Crystal, System, Functional, Remark, Result
reconstructed clean C54-TiSi₂(001) after adsorption of 3.8 O per nm², "reaction O(g) → O(surface), A = 1.57 nm² per surface cell", RPBE//r2SCAN+rVV10, "not checked against measurements; a rebuilt layer, which a real surface needn't reach", average ΔE of reaction over the coverage range from zero to the present coverage -6.43 eV
single Pt adatom on monolayer MoSe₂, -, r2SCAN+rVV10, this method missed its lab check on metal adatoms, "Ead, free-atom reference (negative for exothermic adsorption) -2.970 eV"